* tetragonal W4Rh5Zn(110) surface in No. 123, 3.9 Å film: r²SCAN E_surf 2.9 J/m^2